{"formula": "Na3 Sb1", "sg": "Pmm2", "case": "+0.8% uniaxial strain along [010]", "xc": "DFT (r2SCAN)", "energy relative to the unstrained cell [meV/atom]": 0.226, "uniaxial stress, positive in tension [GPa]": 0.407}